Task: estimate the PBE+D3(BJ) result for SbSI (No. 62) (+2% biaxial strain in the (001) plane).
Answer: electron effective mass 0.32 electron masses

Q: What does PET-OMat-S (machine-learned potential) give for TaZrCN (P3m1)?
A: The bulk modulus is 238 GPa.